DFT results

At the DFT (LDA) level, a parallel bilayer of GaSe-type AlSe on ZrS2 sliding from AbC AbbA to AbC BccB stacking (bottom-up stacking notation, uppercase anions, strained into a commensurate 1×1 cell) (remark: not checked against measurements) shows a peak interlayer shear stress (out of AbC AbbA stacking) of 433 MPa.

At the rev-vdW-DF2 level, parallel-stacked bilayer MoS2 along the AbA BcB → AbA CaC sliding path (out-of-plane pressure of 0.5 GPa, stacking labeled bottom to top, anions in uppercase) (remark: not checked against measurements) shows a peak interlayer shear stress of 619 MPa.

At the r2SCAN+rVV10 level, an AP-stacked MgCl2-on-GaS bilayer upon sliding from AbbA BaC to AbbA CbA stacking (bottom-up stacking notation, uppercase anions, strained into a commensurate 1×1 cell) (remark: not checked against measurements; the shear stress is rough) shows a peak interlayer shear stress (out of AbbA BaC stacking) of 239 MPa.

At the DFT (LDA) level, a bilayer of MoSiGeN4 (N-Si-N-Mo-N-Ge-N from the bottom) sliding from AbBcBbA BaAcAaB to AbBcBbA CbBaBbC stacking (stacking sequence read from the bottom up, capital letters denote anions) (remark: not checked against measurements) shows a peak interlayer shear stress (out of AbBcBbA BaAcAaB stacking) of 1238 MPa.